Simulation summary

compound & space group & case & theory & work function [eV] \\
\hline
InPd$_8$ & I4/mmm & (110) facet, d$_{slab}$ = 11.8 Å & BEEF-vdW & 5.2 \\